Calculated properties

formula	symmetry	system	method	density of states within about 0.2 eV of the Fermi energy [states/eV per atom]	E(ε) − E(0) [meV per atom]	stress along the uniaxial loading direction (positive for tension) [GPa]
SnGePb4	Cm, monoclinic	-1% [010] uniaxial strain	r²SCAN	0.203	0.457	-0.337